| Compound | Symmetry | Case | Theory | Remark | Result |
|---|---|---|---|---|---|
| initially clean Ge(100)-p(2×2) (asymmetric dimers) with 3.1 O/nm² added | - | recoil ejection of Ge from the surface, kick along the outward normal to the Ge atom, which has 1 Ge-Ge and 3 Ge-O bonds to the surface and is outermost, 1.28 nm² cell at 0 K | r2SCAN | this method missed its lab check on differences between elements' cohesive energies | frozen-atom removal energy (to take neutral Ge far away with every atom frozen) 7.30 eV |
| conversion of cyclo[CH(SiH3)CHCHCHCH]* to cyclo[CH(SiH2)CHCHCHCH]* plus H* on the (210)-oriented, Si-terminated HfSi slab (axes b < c < a) | - | - | optB88-vdW//rev-vdW-DF2 | the same calculation in rev-vdW-DF2 missed its lab check; the saddle has no imaginary mode on a rigid slab | activation barrier from the adsorbed reactant 0.32 eV; energy of the transition state relative to the gas-phase reactant -1.56 eV |
| PtAl2 | Fm-3m | randomly placed Pt vacancies, 5.8 per 100 lattice sites, or 17% of the Pt sites | r2SCAN on PBEsol geometries | - | rough share of the projected density of states at the Fermi level (on Al) 34 %; rough share of the projected density of states at the Fermi level (on Pt) 66 % |
| SnSSe on SnS2 with the Se plane at the interface (Se-Sn-S upward), AbC CbA stacking | - | site order bottom to top, uppercase = anion, coherently strained layers | HSE06-D3(BJ) on r2SCAN+rVV10 geometries | not checked against measurements | electrostatic potential step (vacuum above minus below) -343.6 mV |
| (0001) surface of α-quartz SiO2 bearing 9.7 geminal silanols per nm² | - | band of the antisymmetric Si-O stretch of O bonded to two Si (one mode per cell) at the reacting site after the step O-H* + SiMe3(NMe2) → O-SiMe3* + HNMe2, 1.4 nm² surface cell | r2SCAN+rVV10 | such values missed their lab check in r2SCAN+rVV10; the product may have lower forms | harmonic wavenumber 1028 cm-1; harmonic wavenumber with D in place of H 1028 cm-1 |
| gas-phase ligand exchange Rh(acac)(cod) + SiH3N(CH3)2 → Rh(N(CH3)2)(cod) + SiH3OC(CH3)(CHC(CH3)(O)) | - | acac: acetylacetonate, cod: 1,5-cyclooctadiene | PW6B95-D3(BJ)//ωB97X-D3(BJ) | not checked against measurements | reaction enthalpy at 298 K 156.4 kJ/mol |
| amorphous In-Ga-Zn oxide (In:Ga:Zn = 1:3:2) | - | Zn atom (bonded to 4 O; 2.36 Å from the defect) at an O vacancy with one H 3.8 Å away (charge -1; as H on metal; the missing O was bonded to 3 Ga; the metals nearest to the vacant site are Ga at 1.4 Å, In at 2.1 Å, Zn at 2.4 Å, Ga at 3.3 Å and Ga at 3.4 Å) | r2SCAN | not checked against measurements; a learned potential made the glass; metals trap two of the electrons, and in HSE06 such forms are almost never as stable as charge +1; without the cell's charged background, about 0.2 eV higher per unit of positive charge; with the core hole its sign may differ | initial-state Zn 1s binding-energy shift (relative to its element's mean in the defect-free film) 0.12 eV; initial-state Zn 1s binding-energy shift (relative to the same atom without the defect) 0.07 eV |
| HfZrO4 | Cmmm | Pd on Hf's site | HSE06 | a charge may not be stable | emission width at 300 K (electron capture at charge -1) 0.78 eV |
| amorphous ternary oxide containing indium and gallium in a mole ratio of 2 to 1 | - | O atom (bonded to 1 In and 2 Ga; 2.50 Å from the defect) at interstitial H (charge -1; as H on metal; nearest metals Ga at 1.7 Å, In at 2.2 Å, In at 2.8 Å, Ga at 2.9 Å and Ga at 3.1 Å) | LAK on r2SCAN geometries | such values missed their lab check; a learned potential made the glass; the structure isn't a minimum in HSE06; usually not the lowest form at this charge | quadrupole coupling C_Q of ¹⁷O 3.87 MHz |
| amorphous ternary oxide containing gallium and zinc in a mole ratio of 1 to 5 | - | Zn atom (neighbours O at 1.97, 2.01 and 2.07 Å; H at 1.62 Å; nearest metal Zn at 2.82 Å; 1.62 Å from the defect) at interstitial H (charge -1; as H on metal; nearest metals Zn at 1.6 Å, Zn at 1.7 Å, Zn at 2.5 Å, Zn at 3.0 Å and Ga at 3.0 Å) | r2SCAN | such values missed their lab check; a learned potential made the glass; usually not the lowest form at this charge; includes a lasting rearrangement of the glass | quadrupole coupling C_Q of ⁶⁷Zn -16.7 MHz; field-gradient asymmetry η 0.73 |
| ZrB2 | P6/mmm | Na migration by the interstitial mechanism | r2SCAN | not checked against measurements | migration barrier (within the (001) plane) 0.79 eV; migration barrier (in all three dimensions) 1.96 eV |
| clean (111) surface of iridium | - | loss peak (mostly the C-H stretch of CH3 bonded to N; the higher in wavenumber of 2 such) in the infrared difference spectrum (after less before, reacting groups only, field normal to the surface, 20 cm-1 line width) of the step SiMe3* → SiMe2* + Me* (earlier: SiMe3(NMe2) dissociates at its bond to NMe2), 1.0 nm² surface cell | r2SCAN+rVV10 | such values missed their lab check in r2SCAN+rVV10; the product may have lower forms | harmonic wavenumber 3021 cm-1 |
| an adatom of Cl on free-standing monolayer GaTe | - | - | r2SCAN+rVV10 | such values missed their lab check | transition level above valence band (+1/0) 0.36 eV; transition level below conduction band (+1/0) 1.49 eV; transition level relative to the vacuum level (+1/0) -5.18 eV; transition level above valence band (0/-1) 0.82 eV; transition level below conduction band (0/-1) 1.03 eV; transition level relative to the vacuum level (0/-1) -4.72 eV |
| gaseous MoCl(NMe2) | - | name: chloro(dimethylamido)molybdenum | G0W0@ωB97X-D3(BJ)//ωB97X-D3(BJ) | not checked against measurements | binding energy of occupied level 7 (counted from the highest, with levels of like energy grouped) 10.8 eV; binding energy of occupied level 8 (counted from the highest, with levels of like energy grouped) 10.8 eV; binding energy of occupied level 9 (counted from the highest, with levels of like energy grouped) 11.0 eV; binding energy of occupied level 10 (counted from the highest, with levels of like energy grouped) 11.4 eV; binding energy of occupied level 11 (counted from the highest, with levels of like energy grouped) 11.5 eV; binding energy of occupied level 12 (counted from the highest, with levels of like energy grouped) 11.8 eV |
| β-Si3N4(0001) with 6.0 NH2 and 6.0 NH per nm² | - | Cl atom (in Cl4H3N2Si2; bonded to Si; one of 4 alike) of the adsorbed product of the step N-Si(SiCl3)Cl2* + N2H4 → N-Si(SiCl3)Cl(NHNH2)* + HCl (earlier: Si2Cl6 binds at N-H and loses Cl as HCl; SiCl3 = trichlorosilyl), coverage 0.67 per nm² | HSE06 ΔSCF on r2SCAN+rVV10 geometries | not checked against measurements; the product may have lower forms | core-level Cl 2p3/2 binding-energy shift (relative to Cl bonded to Si in gaseous Si2Cl6) -1.81 eV |
| hexagonal V2AlC (vanadium aluminum carbide) | No. 194 | N_{i} center, lowest-energy site, N coordinated by 3 Al and 2 V, N from NH3 with H2 as by-product | r2SCAN | not checked against measurements | solution energy (without zero-point energy) 0.20 eV; solution energy (with zero-point energy) -0.21 eV |